First-principles data

Ge5Si (P21/m, #11), (010)-oriented surface, H-capped slab of thickness 8.0 Å
functional: optB88-vdW
ionization potential: 4.25 eV

strontium indium germanide (Sr5InGe2) (Fmmm, #69), neutral In vacancy, 32 atoms per supercell
functional: rev-vdW-DF2
D(E) averaged from about 0.4 eV below to about 0.4 eV above E_F: 0.681 states/eV per atom